{"formula": "bare a-InGaZnO4 surface", "case": "surface Zn atom (bonded to 3 O, and to N of the adsorbate; 1.1 Å below the adsorbate-free surface's top heavy atom) beside reacted ZrCp(NMe2)3 (split into C9H17N2Zr (on O and Zn) and C2H6N (on Ga)), coverage 0.86 per nm²", "xc": "HSE06 ΔSCF on r2SCAN+rVV10 geometries", "remark": "its lab check passed, but had no case like this; one small patch, and a learned potential made the glass; other products may be lower", "Zn 2p3/2 binding energy shift relative to the substrate peak [eV]": 0.34}
{"formula": "(0001)-oriented wurtzite-phase ZnO, surface-hydroxylated to 5.6 bridging OH groups/nm²", "case": "Zn atom (in C2H5O3Zn; bonded to C, and to 2 O of the surface) of the adsorbed product of the step O-ZnEt* + O3 → O-Zn(CH2CH2-OOOH)* (earlier: ZnEt2 binds at O-H and loses Et as C2H6), coverage 0.92 per nm²", "xc": "HSE06 ΔSCF on r2SCAN+rVV10 geometries", "remark": "not checked against measurements; the slab has an unscreened polarization field; the product may have lower forms", "core-level Zn 2p3/2 binding-energy shift (relative to Zn bonded to 2 C in gaseous ZnEt2) [eV]": -3.49}